Simulation summary

Within HSE03, NiP2O6 (P-31m) (remark: not the ground state) is found to have a theoretical band-gap energy of 5.19 eV.
ScYAlN3 (P3m1) (on the lattice of ScInAlN3) was studied in GW (G0W0 from PBE), where its theoretical band-gap energy equals 0.85 eV.
Within r2SCAN+rVV10, YBr3 (C2/m) is found to have a theoretical band-gap energy of 4.10 eV.
Within DFT-PBE, Cs2S5Si3Sr8 (Fmm2) is found to have a theoretical band-gap energy of 0.00 eV.